Simulation summary

## nickel monoaluminide (NiAl) (space group Pm$\bar{3}$m, no. 221), Ag diffusing by the vacancy mechanism, occupying the Al lattice site, associated with a missing Al atom
r²SCAN results
Bader charge of Ag (at the transition state): -0.03 e
magnetic moment of Ag (at the transition state): 0.0 μB
relaxation volume (at the transition state): 4.2 Å³
shortest Ag-Ni distance (at the transition state): 2.41 Å

## 1T-ZrS$_2$ monolayer, free-standing, with one top-side S point vacancy and one Ag atom, adsorption from the upper side, relaxed
r2SCAN+rVV10 results
Bader charge of Ag: -0.34 e
shortest Ag-Zr distance: 2.94 Å

## Ta (space group Im-3m), Ag on Ta's site
r²SCAN results
Bader charge of Ag: -1.04 e
magnetic moment of Ag: 0.0 μB
relaxation volume: -1.4 Å³
shortest Ag-Ta distance: 2.91 Å

## one Ag atom on free-standing monolayer 1H-MoS2 with one S vacancy in the upper face, at 2% biaxial tension, where it lands from above
r2SCAN+rVV10 results
Bader charge of Ag: 0.10 e
Hirshfeld moment of Ag: 0.06 μB
net spin moment: 1 μB
shortest Ag-Mo distance: 2.79 Å

## TaN (space group P-6m2), Ag migration by the vacancy mechanism, on N's site, paired with a vacancy of N
r²SCAN results
Bader charge of Ag (at the transition state): -0.69 e
magnetic moment of Ag (at the transition state): 0.0 μB
relaxation volume (at the transition state): 18.7 Å³
shortest Ag-N distance (at the transition state): 2.10 Å
shortest Ag-Ta distance (at the transition state): 2.37 Å

## Ag atom inserted into amorphous Ta$_{50}$C$_{25}$N$_{25}$, inserted into the largest voids, then relaxed, average over sites
r²SCAN results
remark: a learned potential made the glass
Bader charge of Ag (at rest): -0.26 e
Bader volume of Ag (at rest): 16.1 Å³
magnetic moment of Ag (at rest): 0.0 μB
distance from Ag to its nearest atom (at rest): 2.28 Å

## an extra Ag atom in amorphous Ti42Si8N50, relaxed from the largest voids, mean over sites
r²SCAN results
remark: a learned potential made the glass
Bader charge of Ag (at rest): -0.06 e
Bader volume of Ag (at rest): 19.5 Å³
magnetic moment of Ag (at rest): 0.0 μB
distance from Ag to its nearest atom (at rest): 2.33 Å

## elemental ruthenium (Ru) (space group P6$_3$/mmc, no. 194), Ag diffusing by the vacancy mechanism, occupying the Ru lattice site, associated with a missing Ru atom
r²SCAN results
Bader charge of Ag (in the lowest state): -0.11 e
magnetic moment of Ag (in the lowest state): 0.0 μB
relaxation volume (in the lowest state): -1.2 Å³
shortest Ag-Ru distance (in the lowest state): 2.65 Å

## one Ag atom on substrate-free monolayer 1H-WSe$_2$ with one vacant W site, adsorption from the upper side, relaxed
r2SCAN+rVV10 results
Bader charge of Ag: 0.33 e
Hirshfeld moment of Ag: 0.04 μB
net spin moment: 1 μB
shortest Ag-Se distance: 2.60 Å
shortest Ag-W distance: 3.15 Å

## moly disilicide (MoSi$_2$) (space group I4/mmm, no. 139), $\mathrm{Ag_{Mo}}$ defect
r²SCAN results
Bader charge of Ag: -0.27 e
magnetic moment of Ag: 0.0 μB
relaxation volume: 5.9 Å³
shortest Ag-Si distance: 2.67 Å
shortest Ag-Mo distance: 3.21 Å

## Ag atom inserted into amorphous Ta$_{50}$N$_{32}$O$_{18}$, inserted into the largest voids, then relaxed, average over sites
r²SCAN results
remark: a learned potential made the glass
Bader charge of Ag (at the easiest hop's saddle): 0.33 e
Bader volume of Ag (at the easiest hop's saddle): 17.6 Å³
magnetic moment of Ag (at the easiest hop's saddle): 0.0 μB
distance from Ag to its nearest atom (at the easiest hop's saddle): 2.16 Å

## Ag atom inserted into amorphous Na$_2$Si$_2$O$_5$, in charge state 0, mean value across supercells
r²SCAN results
remark: a learned potential made the glass
Bader charge of Ag (at the start of migration): 0.01 e
net spin moment (at the start of migration): 1 μB
distance from Ag to its nearest atom (at the start of migration): 2.33 Å
strain energy of the glass (at the start of migration): 0.35 eV

## single Ag atom on free-standing monolayer 1H-TaS$_2$ with one S of the top layer substituted by O, adsorbed state for incidence from below
rev-vdW-DF2 results
Bader charge of Ag: 0.49 e
Hirshfeld moment of Ag: 0.00 μB
net spin moment: 0 μB
shortest Ag-S distance: 2.54 Å
shortest Ag-Ta distance: 3.21 Å

## WSi2 (space group I4/mmm), interstitial Ag
r²SCAN results
Bader charge of Ag: -1.96 e
magnetic moment of Ag: 0.0 μB
relaxation volume: 26.5 Å³
shortest Ag-Si distance: 2.21 Å
shortest Ag-W distance: 2.65 Å

## Nb2N (space group P-31m), interstitial Ag
r²SCAN results
Bader charge of Ag: -1.16 e
magnetic moment of Ag: 0.0 μB
relaxation volume: 22.1 Å³
shortest Ag-Nb distance: 2.42 Å

## Ag on Ta's site in amorphous TaN, mean over sites
r²SCAN results
remark: a learned potential made the glass
Bader charge of Ag: 0.20 e
Bader volume of Ag: 15.8 Å³
magnetic moment of Ag: 0.0 μB
distance from Ag to its nearest atom: 2.25 Å

## elemental rhodium (Rh) (space group Fm$\bar{3}$m, no. 225), Ag diffusing by the vacancy mechanism, occupying the Rh lattice site, associated with a missing Rh atom
r²SCAN results
Bader charge of Ag (in the lowest state): 0.06 e
magnetic moment of Ag (in the lowest state): 0.0 μB
relaxation volume (in the lowest state): -1.6 Å³
shortest Ag-Rh distance (in the lowest state): 2.68 Å

## Ti2CN (space group I41/amd), Ag migration by the interstitial mechanism, an ordered alloy
r²SCAN results
Bader charge of Ag (in the lowest state): -0.59 e
magnetic moment of Ag (in the lowest state): 0.0 μB
relaxation volume (in the lowest state): 25.1 Å³
shortest Ag-C distance (in the lowest state): 2.24 Å
shortest Ag-Ti distance (in the lowest state): 2.39 Å

## Ag atom inserted into amorphous Ti$_{42}$C$_{17}$N$_{41}$, inserted into the largest voids, then relaxed, average over sites
r²SCAN results
remark: a learned potential made the glass
Bader charge of Ag (at the easiest hop's saddle): 0.37 e
Bader volume of Ag (at the easiest hop's saddle): 17.5 Å³
magnetic moment of Ag (at the easiest hop's saddle): 0.0 μB
distance from Ag to its nearest atom (at the easiest hop's saddle): 2.15 Å